DFT results

We ran r²SCAN+U on KCuMn2O6 [C2/m] and found that its volume is 14 Å³/atom.

When LiGaVO4 [C2, monoclinic] is calculated with r²SCAN, the volume is 10 Å³/atom.

We ran GGA-PBE on WBeB [P4/nmm, tetragonal] and found that its volume is 10 Å³/atom.

When V8O7F2 [R-3m, rhombohedral] is calculated with r²SCAN+rVV10, the volume is 10 Å³/atom.